Calculated properties

Within DSH, LiScPtSi in F-43m, no. 216 (+2% biaxial strain in the (001) plane, other dimensions held) is found to have a theoretical Eg^dir of 1.718 eV.

BaCdO2 in P3_121, no. 152 was studied in PBEsol0+SOC, where its elastic modulus C33 equals 106.3 GPa, its elastic modulus C44 equals 19.48 GPa, its νH equals 0.388, its polycrystalline longitudinal sound velocity equals 4.207 km/s, its S-wave velocity of the polycrystalline material equals 1.802 km/s and its Debye temperature from elastic wave velocities equals 227.6 K.

GeF4 in I-43m, no. 217 (at 3 GPa) was studied in HSE06+D3, where its minimum optical phonon frequency ω_min at the Γ point (imaginary modes negative) equals 174.1 1/cm.

Within vdW-DF2, Ta4PdPt5 in Amm2 is found to have an atomic volume of 18 Å3/atom.

NbW2C2N in Amm2 was studied in optPBE-vdW, where its D(E) averaged from about 0.2 eV below to about 0.2 eV above EF equals 0.137 states/eV per atom.

Cu2Au in Cmcm, no. 63 was studied in r2SCAN, where its atomic volume equals 14 Å3/atom.

Within PBEsol, HfTi2O6 in P-31m is found to have a theoretical Eg^dir of 2.918 eV.

Within PBEsol, SrMg2S3 in P-3m1, no. 164 is found to have a minimum optical phonon frequency ω_min at the Γ point (imaginary modes negative) of 105.3 1/cm, a ⟨ε∞⟩ of 5.482, an average lattice thermal conductivity at 300 K of 4.311 W/(m K), a 300 K lattice thermal conductivity (LTC) transverse to the c axis of 4.591 W/(m K), a κL,c(300 K) of 3.751 W/(m K) and an isotopically pure lattice thermal conductivity κ_pure at 300 K, averaged over x, y and z of 4.373 W/(m K).

Within PBEsol+DMFT, 3R-MoTe2 is found to have a largest long-lived d-shell local moment in the paramagnetic state of 0.048 Bohr magnetons and a largest unscreened (instantaneous) d-shell local moment of 1.787 Bohr magnetons.

Within r²SCAN+D3(BJ), BiSbSSe2 in P3m1, no. 156 (on the lattice of InSbSSe2) is found to have a minimum optical phonon frequency ω_min at the Γ point (imaginary modes negative) of 51.57 1/cm.

Within r2SCAN, ordered SrZn0.5Cd1.5GeSi in C2, no. 5 is found to have an atomic volume of 22 Å3/atom.

Within LDA, SrCa2SSe2 in Immm, no. 71 (-1.2% biaxial strain in the (001) plane) is found to have an atomic volume of 24 Å3/atom.

Within PBEsol, TaMoW6 in Cmmm, no. 65 (remark: without LO-TO splitting) is found to have a highest optical phonon frequency at Γ of 242 1/cm.

ZrGeSb in P4/nmm (-1% uniaxial strain along [001]) was studied in r2SCAN, where its atomic volume equals 21 Å3/atom.

LaRhSi3 in Fmm2, no. 42 was studied in MACE-MPA-0 (machine-learned potential), where its atomic volume equals 18 Å3/atom.

Within DD-RSH-CAM, Al4CO4 in Cmc2_1, no. 36 is found to have a theoretical Eg^dir of 6.831 eV.

V4SnTe8 in F-43m was studied in PBEsol, where its minimum optical phonon frequency ω_min at the Γ point (imaginary modes negative) equals 56.88 1/cm.

Within GFN1-xTB (tight binding), ZrSi3C4 in P-4m2, no. 115 is found to have an atomic volume of 13 Å3/atom.

Within AM05, AgTlInAlF6 in F-43m is found to have a theoretical band gap of 3.0 eV.

Within PET-OMat-S (machine-learned potential), Ti5TaSb2 in P-4m2, no. 115 is found to have an atomic volume of 18 Å3/atom.

Au2Ag3 in Immm, no. 71 was studied in PBEsol, where its Debye temperature from elastic wave velocities equals 209.5 K.

Within r²SCAN+rVV10+SOC, AgTlSnCl5F in P1 is found to have an atomic volume of 26 Å3/atom.

BiSbTe2S in P2/m was studied in LDA, where its atomic volume equals 29 Å3/atom.

TiMoPtCu in Pmmm, no. 47 was studied in r²SCAN+rVV10, where its D(E) averaged from about 0.2 eV below to about 0.2 eV above EF equals 0.683 states/eV per atom and its average Fermi velocity equals 4.140 10⁵ m/s.

CuAl2Se3Cl in Cm, no. 8 was studied in r2SCAN, where its average Cl-site bond length (2 nearest neighbors) equals 2.298 Å.

Ru2CoAl3 in P4/mmm, no. 123 was studied in PBEsol, where its elastic modulus C33 equals 340.2 GPa, its elastic modulus C44 equals 131.7 GPa, its νH equals 0.269, its polycrystalline longitudinal sound velocity equals 6.928 km/s, its S-wave velocity of the polycrystalline material equals 3.896 km/s and its Debye temperature from elastic wave velocities equals 554.5 K.

TiGe in Pnma, no. 62 was studied in BLYP, where its D(E) averaged from about 0.2 eV below to about 0.2 eV above EF equals 0.346 states/eV per atom.

Within r²SCAN+D3(BJ), SnZr3SeTe7 in Pm, no. 6 is found to have a minimum optical phonon frequency ω_min at the Γ point (imaginary modes negative) of 19.82 1/cm.

NaBC in P6_3/mmc, no. 194 (+1.5% biaxial strain in the (0001) plane) was studied in r2SCAN, where its strain energy Es equals 7.393 meV per atom and its half-trace of the in-plane stress tensor (compression negative) equals 8.080 GPa.

NaK3ZrSe4 in P-43m, no. 215 was studied in LDA+SOC (remark: doubtful), where its reciprocal of the direction-averaged inverse hole effective mass equals 5.731 m_e.

Y2Zn6Sn in P-3m1 was studied in HISS, where its theoretical band gap equals 0.0 eV.

ordered Ga0.5Al0.5As0.25Sb0.75 in Cm, no. 8 (on the lattice of Ga2Al2PSb3) was studied in r2SCAN, where its theoretical band gap equals 0.9 eV.